DFT results

Compound & Space group & Method & Remark & Mixing enthalpy with respect to R$\bar{3}$m Ta$_3$WC$_4$ and R$\bar{3}$m Hf$_3$WC$_4$ [meV per atom] \\
\hline
HfTa2WC4 & P2/m & MACE-MPA-0 (machine-learned potential) & doubtful: the cell and its end members may not have kept one structure & -35.06 \\